{"formula": "VP2O7", "sg": "C2/c, monoclinic", "case": "Ta substituting for vanadium, substituted fraction x = 1/4", "xc": "HSE", "remark": "doubtful", "theoretical widest gap near the Fermi level [eV]": 1.824}
{"formula": "pyrite-type SnO2", "sg": "Pa-3, cubic", "xc": "HSE", "theoretical widest gap near the Fermi level [eV]": 2.576, "theoretical gap between filled and empty levels [eV]": 2.576, "experiment": "SnO2 (phase not stated): band gap = 3.5 eV (approximate value, undoped n-type)"}
{"formula": "PbTiO3", "sg": "C2/c", "case": "Sb substituting for Pb (site 2 of 2), 1 in 8", "xc": "HSE", "theoretical widest gap near the Fermi level [eV]": 3.733, "theoretical gap between filled and empty levels [eV]": 0.000}
{"formula": "Se2S", "sg": "C2", "case": "Sb substituting for S, 1 in 18", "xc": "HSE06+D3(BJ)", "theoretical widest gap near the Fermi level [eV]": 0.998, "theoretical gap between filled and empty levels [eV]": 0.000}
{"formula": "MgCdSTe", "sg": "P3m1, trigonal", "case": "neutral interstitial O, periodic cell with 36 atoms", "xc": "r²SCAN", "theoretical widest gap near the Fermi level [eV]": 1.162, "theoretical gap between filled and empty levels [eV]": 1.162}
{"formula": "InAl3As3Sb", "sg": "P3m1", "case": "neutral Sb-on-As antisite (next to 4 Al), 32-atom cell", "xc": "GW (G₀W₀@r²SCAN)", "theoretical widest gap near the Fermi level [eV]": 1.347, "theoretical gap between filled and empty levels [eV]": 1.347}
{"formula": "CaMgSbI", "case": "Ag substituting for Ca in a sheet, substituted fraction x = 1/8", "xc": "HSE", "theoretical widest gap near the Fermi level [eV]": 1.567, "theoretical gap between filled and empty levels [eV]": 0.000}
{"formula": "Cd3ZnSSe3", "sg": "Pm", "xc": "HSE", "theoretical widest gap near the Fermi level [eV]": 1.627, "theoretical gap between filled and empty levels [eV]": 1.627}
{"formula": "chalcopyrite CdSiAs2", "xc": "WC", "theoretical widest gap near the Fermi level [eV]": 0.516, "theoretical gap between filled and empty levels [eV]": 0.516, "experiment": "band gap = 1.55 eV (chalcopyrite)"}
{"formula": "MgVO3", "sg": "Cmcm, orthorhombic", "case": "Nb substituting for vanadium, substituted fraction x = 1/8", "xc": "AM05", "theoretical widest gap near the Fermi level [eV]": 2.495, "theoretical gap between filled and empty levels [eV]": 0.217}
{"formula": "Rb3KNa2Bi2", "sg": "P3m1, trigonal", "xc": "HSE", "theoretical widest gap near the Fermi level [eV]": 0.392, "theoretical gap between filled and empty levels [eV]": 0.392}
{"formula": "Cd2MnSbO6", "sg": "C2/m, monoclinic", "case": "Bi substituting for Cd, substituted fraction x = 1/8", "xc": "r²SCAN+rVV10", "remark": "not the ground state", "theoretical widest gap near the Fermi level [eV]": 0.478, "theoretical gap between filled and empty levels [eV]": 0.000}
{"formula": "Ba2SrB2O6", "sg": "R-3m, rhombohedral", "case": "La substituting for Sr, substituted fraction x = 1/4", "xc": "HSE", "theoretical widest gap near the Fermi level [eV]": 4.792, "theoretical gap between filled and empty levels [eV]": 0.000}
{"formula": "Cd3AsCl2Br", "sg": "Pm, monoclinic", "case": "neutral Cl self-interstitial, periodic cell with 28 atoms", "xc": "r²SCAN", "theoretical widest gap near the Fermi level [eV]": 0.952, "theoretical gap between filled and empty levels [eV]": 0.141}
{"formula": "CsNaMg2Sb2", "sg": "P4mm", "case": "Bi substituting for Sb (site 2 of 2), 1 in 8", "xc": "HSE", "theoretical widest gap near the Fermi level [eV]": 1.317, "theoretical gap between filled and empty levels [eV]": 1.317}
{"formula": "YGe2TaO8", "sg": "I-4m2, tetragonal", "case": "neutral vacancy on the Ge sublattice (site 2 of 2), periodic cell with 36 atoms", "xc": "GW (G₀W₀@r²SCAN)", "theoretical widest gap near the Fermi level [eV]": 4.156, "theoretical gap between filled and empty levels [eV]": 4.156}